Calculated properties

r2SCAN+rVV10 predicts that tetragonal Cs2Ca6Au2PbSb3 in P4mm, No. 99 has a density of 5.34 g/cm³, an energy above competing phases of 97 meV/atom, a cohesive energy of 3.29 eV/atom and a states at Fermi level of 0.25 per eV per atom.
r²SCAN gives La6AgBi5 in C2/m a density of 7.59 g/cm³, an energy above competing phases of 64 meV/atom, a cohesive energy of 4.23 eV/atom and a states at Fermi level of 0.61 per eV per atom.
r²SCAN gives cubic actinium hafnium oxide Ac2Hf2O7 in Fd-3m, No. 227 a density of 9.30 g/cm³, an energy above competing phases of -55 meV/atom and a cohesive energy of 7.42 eV/atom.
r²SCAN predicts that TaNb2O6 in P42/mnm has a density of 7.19 g/cm³, a cohesive energy of 7.02 eV/atom and a states at Fermi level of 0.239 per eV per atom.
r2SCAN+rVV10 gives monoclinic CsSc12Si2Te12 in P2/m, No. 10 a density of 4.93 g/cm³, an energy above competing phases of 42 meV/atom, a cohesive energy of 4.68 eV/atom and a states at Fermi level of 0.53 per eV per atom.
r2SCAN+rVV10 gives triclinic Mn4O4(HF)2(H5O2)(OH)4F5 in P-1, No. 2 a density of 3.07 g/cm³, an energy above competing phases of 60 meV/atom and a cohesive energy of 4.02 eV/atom.
r²SCAN predicts that tetragonal intermetallic Co2IrPd6Pt in P4/mmm, No. 123 has a density of 13.35 g/cm³, an energy above competing phases of 50 meV/atom, a cohesive energy of 4.68 eV/atom and a states at Fermi level of 1.08 per eV per atom.
r2SCAN0 gives orthorhombic SnSi23O48 in Cmmm, No. 65 a density of 4.54 g/cm³ and an energy above competing phases of 160 meV/atom.
r2SCAN+U+rVV10 predicts that Ni2MnRe2TeO14 in P-31c has a density of 5.94 g/cm³.
HSE06+D3 predicts that Ru8PdPt in R3m has a density of 14.04 g/cm³ and an energy above competing phases of 26 meV/atom.
r²SCAN predicts that hexagonal tantalum tungsten nitride TaWN2 in P-6m2, No. 187 has a density of 15.58 g/cm³, an energy above competing phases of 209 meV/atom, a cohesive energy of 7.10 eV/atom and a states at Fermi level of 0.41 per eV per atom.
r2SCAN+rVV10 predicts that monoclinic Ag3In2(PO4)3 in C2/c, No. 15 has a density of 5.74 g/cm³, an energy above competing phases of -5 meV/atom and a cohesive energy of 4.87 eV/atom.